Simulation summary

Compound  Symmetry  Case  Method  Remark  Result
trigonal Sc3InAl2N6  P3m1, no. 156  neutral N-site vacancy (site 4 of 6), 48-atom cell, from the pure elements  SevenNet-l3i5 (machine-learned potential)  -  formation energy 1.82 eV
α-silicon nitride  P31c, no. 159  neutral N-site vacancy (site 2 of 4), 28-atom cell  DFT (PBEsol)  -  net spin moment of the cell 1 μB; largest spin moment on one atom 0.103 μB
rhombohedral GaBAs2  R3m, no. 160  neutral Ga-on-As antisite defect (next to 1 B), 28-atom cell, from the pure elements  PBE+D3(BJ)  doubtful: it includes the strain energy of another functional's geometry  formation energy 1.45 eV
Sn2SiGe3  P3m1  (11-20) surface, 8.4 Å film, hydrogen-capped  r2SCAN meta-GGA  -  ionization energy 4.65 eV
orthorhombic W2MoSi6  Fmmm, no. 69  neutral Si-site vacancy (next to 1 Mo, 5 Si and 4 W), 27-atom cell, from the pure elements  DFT-LDA  doubtful: it includes the strain energy of another functional's geometry  formation energy 3.26 eV
beta-tin nitride  -  neutral N-site vacancy (site 2 of 2), 28-atom cell  vdW-DF-C09  doubtful  net spin moment of the cell 0.308 μB; largest spin moment on one atom 0.061 μB
tetragonal AgO4I  I-42m, no. 121  Se dopant on an I site, 1 in 4  PBE0  -  calculated gap between filled and empty levels 0.000 eV
AlB2-type niobium diboride  P6/mmm, no. 191  Ti dopant on a Nb site, 1 in 8  r2SCAN meta-GGA  -  substitution energy -1.22 eV
hexagonal tungsten sulfoselenide  P-6m2, no. 187  neutral Se-on-W antisite defect (next to 6 Se), 24-atom cell, from the pure elements  MACE-MPA-0+D3(BJ) (machine-learned potential)  -  formation energy 4.10 eV
PtNiGeSi  -  (010) film, about 12 Å thick, with Pd for the outermost Pt  DFT (PBE)  -  mean distance to the nearest neighbour 2.379 Å; height between the outermost atoms 10.67 Å; distance from a replaced site to the nearest atom of the rest of the film 2.360 Å
hexagonal TiGeO4  P6_3mc, no. 186  -  DFT (PBE)  doubtful: it includes the strain energy of another functional's geometry  energy of mixing from TiO2 and GeO2 in the P63/mmc structure -58.18 meV/atom
PbSnSTe  R3m  (11-20) surface, 6.6 Å film  DFT (PBE)  -  electron affinity 3.98 eV